r2SCAN run on La4SSe5 in Immm, (100) surface, 8.6 Å film finished: electron affinity (EA) = 3.43 eV
PBEsol run on MgY2Ni9 in C2/m, Hf substituting for Y, 1 in 6 finished: lattice constant a = 8.371 Å, b lattice parameter = 4.833 Å, unit cell dimension c = 8.398 Å, average bond length at the dopant site (16 nearest neighbors) = 2.899 Å, relative variation of the volume per atom = -0.977 %
HSE06 run on tetragonal PbTiO3 in P4mm, Li substituting for Ti, 1 in 6 finished: energy of substitution = 8.80 eV
SG4 run on In₂GeSTe₂ (110) in I4mm, film thickness 5.9 Å finished: E_vac − EF = 3.97 eV
HSE06 run on Mg₂Cd₃S₅ (magnesium cadmium sulfide) in Imm2, (100)-oriented surface, film thickness 8.1 Å finished: electron affinity (EA) = 3.57 eV
r2SCAN run on MoP₂ (molybdenum phosphide) in Cmc2₁, F substitutional on P (F_P) (5-fold site), substitution level 1/24 finished: density of states within about 0.4 eV of the Fermi energy = 0.297 states/eV per atom
TM run on Ta₃B₄ (tantalum boride) in Immm, Mo substitutional on Ta (Mo_Ta) (12-fold site), substitution level 1/15 finished: density of states within about 0.4 eV of the Fermi energy = 0.287 states/eV per atom
HSE06 run on Y₃Ge₂ (yttrium germanide) in P4/mbm (remark: doubtful: it includes the strain energy of another functional's geometry) finished: heat of formation = -0.91 eV per atom